Crystal	Space group	Theory	Electrons per atom (filled shells, Ba 5p)	Band centre from the valence band top (filled shells, Ba 5p) [eV]	Electrons per atom (filled shells, Zn 3d)	Band centre from the valence band top (filled shells, Zn 3d) [eV]	Electrons per atom (filled shells, Se 4p)	Band centre from the valence band top (filled shells, Se 4p) [eV]
BaZn(SeO3)2	P21/c	DFT-r2SCAN	5.9	-10.40	9.9	-4.34	2.1	-4.62